Calculated properties

NiPt2Au9 (space group C2/m), biaxially strained by +3% in the (001) plane by EAM (force field) (remark: without LO-TO splitting) → top zone-centre optical mode 186 cm⁻¹